Simulation summary

V_O–Cl complex near the a-HfO2/a-InGaZn4O7 interface, within non-crystalline InGaZn4O7, 0.6 Å from interface no. 1 | HISS (remark: one site in one model; shallow levels aren't counted) | most stable charge state over the full E_F range of the a-InGaZn4O7 bandgap: 1 e
an O vacancy with added F near the interface of amorphous Al2O3 on amorphous InGaZn4O7, 0.7 Å into the amorphous Al2O3 from interface 1 | r2SCAN meta-GGA (remark: one site in one model; shallow levels aren't counted) | most stable charge state over the full E_F range of the a-InGaZn4O7 bandgap: 1 e